With PET-OMat-S (machine-learned potential), we obtain for the point defect Cr_Sn in niggliite (PtSn) (1 out of 16) a substitution energy of 1.95 eV.
Calculations on a neutral S vacancy (site 4 of 7) in Hf3TaS7Se (P3m1) (36-atom cell) with rVV10 yield a density of states within about 0.4 eV of the Fermi level of 0.240 states/eV per atom.
Calculations on SrLaVO4 (#63) with HSE06 yield a largest spin moment on one atom of 1.566 μB.
With PBEsol+DMFT, we obtain for CoNiCu2 (#187) a largest lasting moment of a d shell in the paramagnet of 1.050 μB and a largest instantaneous moment of a d shell of 1.665 μB.
With r2SCAN+D3(BJ), we obtain for a neutral Zr-on-Nb antisite in ZrNbN2 (P63mc) (32-atom cell) a density of states within about 0.4 eV of the Fermi level of 0.358 states/eV per atom.
With r²SCAN, we obtain for the Co2PtPd(110) surface (#123) (9.3 Å thick film) a work function of 4.83 eV.
Calculations on the MgSnP(10-11) surface (#166) (7.6 Å thick film) with r2SCAN+SOC yield a work function of 4.24 eV.
With r2SCAN+D3(BJ), we obtain for an atomically thin sheet of V2Se (#129) (layer number N = 1) a cleavage energy of 0.75 J/m2.
Calculations on PtNi2Cu3 (#156) with MACE-MPA-0 (machine-learned potential) yield an elastic constant C44 of 55.99 GPa, a Poisson's ratio (Hill average) of 0.324, a longitudinal speed of sound in a polycrystal of 4.770 km/s, a transverse speed of sound in a polycrystal of 2.435 km/s and an elastic Debye temperature of 350.4 K.
With PBEsol+D3(BJ), we obtain for a neutral Se vacancy (site 3 of 3) in Ba2Se3 (Cmc21) (30-atom cell) a calculated widest gap near the Fermi level of 1.516 eV and a calculated gap between filled and empty levels of 1.516 eV.
With HSE06, we obtain for the neutral point defect V_Cd in CdSnAs2 (#115) (32-atom supercell) (remark: doubtful: the moment doesn't fit the electron count, so bands are partly filled on this k-mesh) a calculated gap between filled and empty levels of 0.000 eV, a net spin moment of the cell of 0.750 μB and a largest spin moment on one atom of 0.052 μB.
Calculations on paramontroseite VO2 (Pnma) with PBEsol yield a formation energy of -2.38 eV/atom. In experiments on V2O4 (alpha, P21/c), the formation enthalpy is -1427.2 kJ/mol (298 K).